DFT results

Within DD-PBE0 on HSE06 geometries, Ta on Hf's site in HfO2 (Pca21) (charge 0, spin 1/2, about C1 symmetry, nucleus: Hf with 7 O at 2.04 to 2.26 Å, 3.38 Å from the atom with the most spin) (remark: hardly checked against measurements for such a metal; the electron may be partly the host's own; the isotropic part lacks core polarization) is found to have an A$_{iso}$(¹⁷⁷Hf) of 12.7 MHz and a ¹⁷⁷Hf dipolar HFC A$_{dip}$ (A∥ = A$_{iso}$ + 2A_dip) of -0.40 MHz.